First-principles data

Task: estimate the DFT (LDA) result for a two-dimensional crystal of ordered Bi₂S₁.₅Te₁.₅ (uniaxial strain ε_yy = +2%, y in-plane and ⊥ shortest lattice vector) (remark: doubtful).
Answer: electron affinity 4.66 eV